Simulation summary

formula  system  theory  mean Born effective charge on Y atoms [e]  mean Born effective charge on Hf atoms [e]  mean Born effective charge on O atoms [e]
Y-doped polar orthorhombic HfO₂ (Pca2₁) with Y on 6.25% of cation sites and charge-compensating vacancies on 1.56% of O sites  (001) film, biaxial strain ε = 0%, one quasi-random cation arrangement in a Hf₃₀Y₂O₆₃ cell  r2SCAN+rVV10  3.96  5.17  -2.59